Computed values

With r2SCAN + Boltzmann transport with a constant mean free path, we obtain for Pd3Ga7 [Im-3m] (r2SCAN structure) (remark: not checked against measurements) a transverse Lorentz-force magnetoresistance Δρ/ρ (mean over three axes, B × MFP = 100 T nm) of 3.4 %, a transverse Lorentz-force magnetoresistance Δρ/ρ (mean over three axes, B × MFP = 1000 T nm) of 64 %, a longitudinal orbital MR ratio [ρ(B) − ρ(0)]/ρ(0) at Bℓ = 100 T nm, three-axis mean of 2.3 % and a longitudinal orbital MR ratio [ρ(B) − ρ(0)]/ρ(0) at Bℓ = 1000 T nm, three-axis mean of 36 %. Calculations on the reaction TaBr* + H* → Ta* + HBr* on N-terminated ε-TaN(10-11) with optB88-vdW//rev-vdW-DF2 (remark: the same calculation in rev-vdW-DF2 missed its lab check; a much lower path may exist; no saddle, and the path may rise further) yield an activation energy along the proposed path, from separately adsorbed reactants of 4.05 eV. Calculations on O-site P (PO) in corundum (alumina) (net spin 1 μB at charge +4 and 0 μB at charge +3) with HSE06 (remark: it has rearranged away from the named sites; an unsure charge correction; such barriers missed their lab check, and real ones can be far lower) yield a Marcus activation energy for electron capture by the defect in charge state +4 of 1.72 eV, a classical thermal barrier for hole capture from the 1D configuration-coordinate model, starting charge state +3 of 0.39 eV and a hole capture barrier from Marcus theory (initial charge state +3) of 0.25 eV. Calculations on gaseous RuBr4 with ωB97M(2)//PBE0-D3(BJ) yield an energy of the quintet relative to the singlet of 43.5 kJ/mol and a S–T gap (positive when the singlet is lower) of 37.2 kJ/mol. Calculations on the bromine–technetium neutral-atom pair in isolation (lowest electronic state found, spin-unrestricted) with scalar-relativistic r2SCAN yield a total spin squared ⟨S²⟩ at an interatomic distance of 1.3 Å of 0.00, a total spin squared ⟨S²⟩ at an interatomic distance of 1.4 Å of 0.00, a total spin squared ⟨S²⟩ at an interatomic distance of 1.5 Å of 2.01, a total spin squared ⟨S²⟩ at an interatomic distance of 1.6 Å of 6.02, a total spin squared ⟨S²⟩ at an interatomic distance of 1.8 Å of 6.03 and a total spin squared ⟨S²⟩ at an interatomic distance of 2 Å of 6.02. Calculations on the etch step (*N)2(*NH)Si(NH2) + FNO(g) → (*N)2(*NH)SiF + NH2(NO)(g) (FNO replacing NH2) on β-Si3N4(0001) with surface densities of 6.0 NH2/nm² and 6.0 NH/nm² (1.50 nm² cell) with RPBE//r2SCAN+rVV10 (remark: r2SCAN+rVV10 missed its lab check on barriers; a lower path may exist) yield a ΔE‡ relative to the adsorbed state of 1.13 eV, an E_TS − E_separated reactants of 1.10 eV and a reverse reaction barrier with the products still adsorbed of 2.65 eV. With HSE06, we obtain for polar orthorhombic (Pca21) Hf0.5Zr0.5O2 with Zn on 6.25% of the cation sites and compensating vacancies on 3.12% of the O sites (stress-free, one quasi-random Hf15Zr15Zn2O62 cell) a mean static dielectric constant at fixed strain of 23.0, a long-axis (a) static dielectric constant, strain-clamped of 19.9, a static dielectric constant along b at fixed strain of 23.7 and a κ along the polar axis c (static, fixed strain) of 25.4. Calculations on 2,2,6,6-tetramethyl-3,5-heptanedione (enol) adsorbed on amorphous SiO2 with 4.1 Si-CH3 per nm² (coverage 0.34 per nm², intact) with r2SCAN+rVV10 (remark: one small patch, and a learned potential made the glass; at best metastable, as a reacted form is lower in r2SCAN+rVV10) yield a shortest nonbonded H···C distance between adsorbate H and surface C of 2.66 Å.